When the band of the symmetric C-H stretch of CH3 bonded to O (3 modes per cell) at the reacting site after the step O-H* + Si(nPr)(OMe)3 → O-Si(OMe)3* + C3H8 on hydroxylated α-cristobalite SiO2(101) (single silanols, 4.9 OH/nm²) (1.6 nm² cell) is calculated with DFT (PBEsol) (remark: such values missed their lab check in r2SCAN+rVV10; the product may have lower forms), the harmonic wavenumber (intensity-weighted mean) is 2945 cm-1.